According to r2SCAN, La2O2(SO4) (C2/c) has a V/N of 13.8 Å³/atom.